First-principles data

an O vacancy with added NH near the interface of monoclinic HfO2(001) on amorphous SiO2, 0.7 Å into the monoclinic HfO2 from interface 1; DFT-r2SCAN (remark: one site in one model; shallow levels aren't counted; the passivant doesn't stay bonded at the defect; the defect moves or rebonds away from this site); stable charge state with the Fermi level at the VBM of monoclinic HfO2 4 e; stable charge state at E_F = E_CBM of monoclinic HfO2 -2 e